Simulation summary

At the HSE06 level, Cs2Cu2SSe(010) (No. 38) (slab thickness = 8.0 Å) shows a calculated smallest direct gap of 1.285 eV.